Calculated properties

| compound | symmetry | system | functional | remark | result |
|---|---|---|---|---|---|
| atomic S adsorbed on α-cristobalite SiO2(101) with 2.4 OSiMe3 and 2.4 OH per nm² | - | adsorbate density 0.61 nm^-2 | r2SCAN+rVV10 | distant slab atoms move, so it may depend on the cell's size; one of several forms of this termination; at best metastable, as a reacted form is lower in r2SCAN+rVV10 | surface distortion energy 0.65 eV; interaction energy of the strained adsorbate and surface in the distortion/interaction analysis -1.31 eV; nonlocal correlation contribution to the adsorption energy (dispersion) -0.19 eV; adsorption-induced change in zero-point energy 0.04 eV; maximum harmonic frequency of the adsorbate 341 cm^-1 |
| O(2×2)/Ru(0001) surface with hcp-site O at 1/4 ML coverage | - | surface Ru atom (bonded to 9 Ru, and to O of the adsorbate; 1.2 Å below the adsorbate-free surface's top heavy atom) beside intact adsorbed BuOH, 0.99 nm⁻² coverage | r2SCAN on r2SCAN+rVV10 geometries | - | ground-state Bader charge of Ru 0.14 e; Bader atomic charge q(Ru) in the core-hole final state, hole charge counted -0.15 e |
| Cu2O(100) with 5.6×10¹⁴ cm⁻² bridging OH (copper native oxide model) | - | reaction WF6 → WF5* + F* (with one of the surface's OH pulled off it and onto the W in the product's settled form, so that the unit has no bond to the surface), surface cell area 1.43 nm², p = 10 Pa | transition-state theory on HSE06-D3(BJ)//r2SCAN+rVV10 | r2SCAN+rVV10 missed its lab check on sticking probabilities; a lower path may exist; a product has no bond to the surface, and might desorb; the product can fall back, so it assumes a further step that takes 1 s; with estimated vibrations | log10(net TOF / s⁻¹) at 150 °C, without competing reactions -5.8; log10(net TOF / s⁻¹) at 250 °C, without competing reactions -6.4; log10(net TOF / s⁻¹) at 350 °C, without competing reactions -7.5; log10(net TOF / s⁻¹) at 450 °C, without competing reactions -8.3 |
| amorphous InGaZnO4 | - | Ga atom (bonded to 4 O at 1.84 to 1.87 Å) (the 3rd highest in coupling of 3 such), defect-free, quenched sample 8 | LAK on r2SCAN geometries | such values missed their lab check; a learned potential made the glass | C_Q(⁷¹Ga) -9.0 MHz |
| gaseous MoF3(NH2) | - | name: amidotrifluoromolybdenum | B2GP-PLYP-D3(BJ)//ωB97X-D3(BJ) | not checked against measurements; spin-contaminated | vertical ionization potential 8.91 eV; vertical first electron affinity 0.43 eV |
| solid Zr(C9H20N3)2Cl2 (C9H20N3 has SMILES CCN=C([N-]C(C)(C)C)N(C)C) | - | molecular crystal, SG P21/c, 4 f.u./primitive cell, disordered structure treated as ordered | rev-vdW-DF2 | - | mean Zr–Cl bond distance 2.468 Å; mean Zr–N bond distance 2.219 Å; minimum intermolecular H–H distance 2.07 Å; minimum intermolecular C–C distance 3.34 Å; closest intermolecular C···H contact 2.79 Å |
| HfO2(-111) (monoclinic, hydroxylated, 2.3 terminal OH nm⁻² + 2.3 bridging OH nm⁻²) | - | Hf atom (in HfI2; bonded to 2 I, and to 3 O of the surface) of the adsorbed product of the step O-H* + O-HfI3* → (O)2HfI2* + HI (earlier: HfI4 binds at O-H and loses I as HI), 0.76 nm⁻² coverage | HSE06 ΔSCF on r2SCAN+rVV10 geometries | its lab check passed, but had no case like this; its calibration, in a metal, may not carry over; the product may have lower forms; less sure for a transition metal in a compound | Hf 4f7/2 core ionization energy (relative to the vacuum level of the surface with no adsorbate, calibrated using one experimental peak) 21.07 eV |
| Rb2Sb4Zn5 | Cmcm | r2SCAN-optimized geometry with lattice parameters b < a < c | r2SCAN with spin–orbit coupling + Boltzmann transport with a constant mean free path | not checked against measurements; without dispersion, so weakly bound layers or chains may lie too far apart; its Fermi surface is small, so slight doping could change this greatly; it has a gap, or nearly one, in some functional, so may be no metal | relative resistivity change in a transverse magnetic field (orbital effect, averaged over three axes, B times mean free path of 100 T nm) 4.3 %; relative resistivity change in a transverse magnetic field (orbital effect, averaged over three axes, B times mean free path of 1000 T nm) 200 %; longitudinal orbital magnetoresistance Δρ/ρ at Bℓ = 100 T nm, averaged over three axes 0.23 %; longitudinal orbital magnetoresistance Δρ/ρ at Bℓ = 1000 T nm, averaged over three axes 1.7 % |
| gas-phase negative ion formation via e⁻ + BrF3 → BrF2⁻ + F | - | - | PBE0-D3(BJ)//ωB97X-D3(BJ) | not checked against measurements | 0 K thermochemical limit for the reaction -2.13 eV |
| zincblende Si0.5Ge0.5 | F-43m | vacant Ge site (Va_Ge), atomically ordered alloy, nearly C_2v-symmetric defect with q = -3 and S = 1/2 | r2SCAN on HSE06 geometries | a lower, rearranged state exists; the state is in doubt | summed spin population Σρ(Ge) 0.37 electrons; summed spin population Σρ(Si) 0.63 electrons |
| perovskite SrTiO3 with 1 Mg and 2 Nb both substituting for Ti per 4 formula units | - | lowest-energy configuration found, zero stress, space group P1, pseudocubic axes a ≤ b ≤ c, single-domain response at 0 K and constant strain | LDA | the same calculation in r2SCAN+rVV10 missed its lab check; functionals disagree on how polar it is; the cell is polar, so this may be a frozen ferroelectric's response; omits the quantum motion that keeps real SrTiO3 non-polar | mean zero-frequency dielectric permittivity ε(0) 263; static dielectric constant ε0 in the a direction 226; zero-frequency dielectric constant for E ∥ b 218; static dielectric constant along c 344 |
| otherwise adsorbate-free InP(001) in the 2×4 mixed-dimer structure | - | reaction CH3* → CH3(g) (desorption of a radical) at a surface In atom, with a bare neighbouring P atom, 2.77 nm² surface cell | r2SCAN+rVV10 | - | length of the In-C bond before it breaks 2.17 Å |
| gas-phase dissociation GaMe2(SMe) → GaMe(SMe) + CH3 | - | - | CCSD(T)//ωB97X-D3(BJ) | not checked against measurements | bond dissociation energy (BDE) at 0 K 3.22 eV |
| Si(100)(2×1)-Br, one Br atop each dimer atom | - | etch step (*Si)2SiBr2 + Br2(g) → (*Si)SiBr3 + *SiBr (Br2 breaking the Si-Si back bond; once the site has reacted with 1 Br2), A = 1.18 nm² per surface cell | RPBE//r2SCAN+rVV10 | not checked against measurements; includes the strain of a crowded layer; one ligand starts as a bridge to another atom; other bonds change too | product energy with respect to the separated reactants 1.03 eV |
| β-Ga2O3 (C2/m) with Cl on 1.67% of the O sites (9.5×10²⁰ cm⁻³) | - | periodic array of neutral dopants, site beside 3 Ga (1 of them tetrahedral), at the undoped r2SCAN lattice, no spin-orbit coupling | HSE06 on r2SCAN geometries | not checked against measurements | VBM energy of the doped crystal relative to the pristine VBM, after alignment at the host cores -0.001 eV; Bloch spectral weight of the VB edge 96 %; VBM weight on Cl 1.9 %; ΔE_CBM (doped minus undoped, host cores aligned) -0.101 eV; spectral weight retained by the conduction band edge 99 %; Cl character at the bottom of the conduction band 0.8 % |
| the gas-phase reaction MoCl2(OH)3 → MoCl(OH)3 + Cl | - | - | ωB97M(2)//PBE0-D3(BJ) | - | BDE at 298 K 267.6 kJ/mol |